DFT results

Within HSE06 hybrid DFT, inverse perovskite La$_3$SnN is found to have a density of 6.86 g/cm³ and an energy above competing phases of -40 meV/atom.
KBH$_3$ [R$\bar{3}$m] was studied in r2SCAN meta-GGA, where its density equals 1.42 g/cm³, its energy above competing phases equals 6 meV/atom and its cohesive energy equals 3.23 eV/atom.
the cerium vanadium boride CeVB$_3$ [P2$_1$/m] was studied in r2SCAN meta-GGA, where its density equals 6.80 g/cm³, its energy above competing phases equals 41 meV/atom, its cohesive energy equals 6.10 eV/atom and its states at Fermi level equals 0.56 per eV per atom.
Within r²SCAN+rVV10, tetragonal BiOCl [P4/nmm] is found to have a density of 7.75 g/cm³, an energy above competing phases of -122 meV/atom and a cohesive energy of 3.71 eV/atom. In the lab, BiOCl (P4/nmm) shows a density of 7.72 g/cm³ (288 K).